Simulation summary

Ag₂Sn₂SiGeSe₈ [C2, #5], -3% biaxial strain parallel to (010)
functional: r²SCAN
density of states within about 0.4 eV of the Fermi level: 0.364 states/eV per atom
energy relative to the unstrained cell: 2.344 meV/atom
mean in-plane stress, positive in tension: -0.432 GPa

Ag₃TeSe₄ [Cmmm, #65]
functional: LDA
remark: doubtful
density of states within about 0.4 eV of the Fermi level: 0.460 states/eV per atom

U₄Te₃O₄ [I4/mmm, #139]
functional: PBEsol
remark: doubtful
density of states within about 0.4 eV of the Fermi level: 1.761 states/eV per atom
spin polarisation near the Fermi level: 93.74 %

NiSn₂P₃ [Cm, #8]
functional: OFR2
density of states within about 0.4 eV of the Fermi level: 0.292 states/eV per atom

Ti4Co2AgIn4 [P2/m], +2.4% biaxial strain in the (001) plane, other dimensions held
functional: PBEsol
remark: doubtful: the average over energy may be far from the value at the Fermi level itself, and can even change the other way
density of states within about 0.4 eV of the Fermi level: 0.739 states/eV per atom

SrRh₂SiGe [Fmm2, #42], Fmm2 ordering
functional: HSE06
density of states within about 0.4 eV of the Fermi level: 0.236 states/eV per atom

ScCrO4 [I41/amd], no spin
functional: PBEsol
density of states within about 0.4 eV of the Fermi level: 0.759 states/eV per atom
energy relative to the ferromagnetic start: 156.9 meV per Cr atom

Ge₅C₇ [Cm, #8]
functional: r²SCAN
density of states within about 0.4 eV of the Fermi level: 0.164 states/eV per atom

Sc₃Ti₅C₈ [R-3m, #166]
functional: SOGGA
density of states within about 0.4 eV of the Fermi level: 0.356 states/eV per atom

Pt5SSe8Te [P3m1], +1.5% biaxial strain in the (0001) plane
functional: rev-vdW-DF2
density of states within about 0.4 eV of the Fermi level: 0.309 states/eV per atom
energy relative to the unstrained cell: 4.757 meV/atom
mean in-plane stress, positive in tension: 2.527 GPa

HfTa2Pt2S10 [C2/m]
functional: r²SCAN
density of states within about 0.4 eV of the Fermi level: 0.289 states/eV per atom

Sc₆TeO₄ [C2/m, #12]
functional: PBEsol
density of states within about 0.4 eV of the Fermi level: 0.430 states/eV per atom
shear modulus (Hill average): 46.23 GPa
Young's modulus (Hill average): 122.2 GPa
Poisson's ratio (Hill average): 0.321
longitudinal speed of sound in a polycrystal: 5.982 km/s
transverse speed of sound in a polycrystal: 3.070 km/s